{"compound": "Zr2Se3Te", "space_group": "Cc, No. 9", "system": "two-dimensional structure, 2L", "method": "HSE06+D3", "CBM depth below vacuum [eV]": 5.0}
{"compound": "ilmenite cadmium metastannate", "system": "neutral C interstitial, 40-atom host supercell", "experiment": "undoped CdSnO3 (ilmenite, R-3): band gap = 3.07 eV", "method": "HSE06", "computed largest spacing between adjacent energy levels near the Fermi level [eV]": 2.467, "computed HOMO-LUMO gap [eV]": 0.490}